Computed values

## Al(111)/Pca2_1-Hf0.5Zr0.5O2(111)/Al(111) junction in short circuit, 6 cation planes thick, ordered alloy, fcc Al strained to fit the film, abrupt single-domain model, polarization counted from cubic fluorite, at the interface that the polarization points away from
r²SCAN+rVV10 results
remark: not checked against measurements
area-normalised count of contacts from film zirconium to electrode aluminum: 8.8 per nm²
shortest contact distance between film Zr and electrode Al atoms: 3.38 Å
mean contact distance d(Zr_film–Al_electrode): 3.39 Å